AlN, Li(Al), charge +1, spin 3/2, about C3v symmetry, nucleus: Al with 4 N at 1.87 to 1.92 Å, 1.92 Å from the atom with the most spin, mean of 3 alike / hybrid DFT (HSE06) (remark: the isotropic part lacks core polarization) / isotropic hyperfine parameter a for ²⁷Al -8.06 MHz / axial part b of the aluminum-27 hyperfine interaction (A∥ = A_iso + 2b) 0.64 MHz